First-principles data

formula & space group & case & functional & remark & formation enthalpy [eV per atom] \\
\hline
MgZnPI & Pc & 2 + 2 superlattice & WC & doubtful: it includes the strain energy of another functional's geometry & -0.5 \\
Cu2PdSn & Pmn21 & - & PET-OMat-S (machine-learned potential) & - & -0.2 \\